According to MS-B86bl, BaYCu2Ge2 in P-3m1 has a calculated E_gap of 0.00 eV. At the DFT-PBEsol level, C4H7I2NS2 in Cc (+2.4% uniaxial strain along [010]) shows a lowest Γ-point phonon frequency excluding acoustic modes (imaginary reported as negative) of 20.29 cm-1, an orientationally averaged electronic relative permittivity ε_r,∞ of 3.858 and a long-wavelength index of refraction (isotropic average) of 1.964. According to AM05, LaPdGeN in P4/nmm has a calculated E_gap of 0.00 eV. At the PET-OMat-S (machine-learned potential) level, ZnHg5S2Te4 in P3m1 shows a single-crystal elastic constant C44 of 12.70 GPa, a VRH Poisson's ratio of 0.329, a v_L (polycrystal) of 2.839 km s⁻¹, an aggregate shear-wave velocity V_S of 1.434 km s⁻¹ and a θ_D from the mean sound velocity of 150.3 K. According to HISS, Mg2V2O7 in P-1 has a calculated E_gap of 5.39 eV. At the mTASK level, ZnNbVO6 in Cm shows a calculated E_gap of 3.18 eV. At the OFR2 level, NpS (neptunium monosulfide) in Fm-3m shows a magnetization M of 1.90 μB per atom. According to DFT-PBEsol, NaLaZr2O6 in Pmn21 has a V/N of 13.3 Å3/atom. At the DFT (r2SCAN) level, 9R perovskite barium metasilicate ((0001) in-plane biaxial strain of +0.75%) shows an orientationally averaged effective hole mass (harmonic average) of 1.864 mₑ, an E_strained − E_unstrained of 1.247 meV atom⁻¹ and a mean biaxial stress (tension positive) of 2.674 GPa. At the DFT-PBEsol level, Sn3ZnS4 in Pm-3m shows a density of states N(E) averaged over approximately E_F ± 0.2 eV of 0.210 states/eV per atom, a G_VRH of 28.46 GPa, an E_Hill of 74.49 GPa, a single-crystal elastic constant C11 of 146.6 GPa, a single-crystal elastic constant C12 of 24.05 GPa and a single-crystal elastic constant C44 of 16.05 GPa. According to rSCAN, SrNiO3 (strontium nickelate) in P63mc has an electron band mass of 1.67 mₑ. According to HSEsol, Ca3ScNSb2 in Immm (under uniaxial strain of +1% in the [010] direction) has a calculated E_gap of 0.34 eV.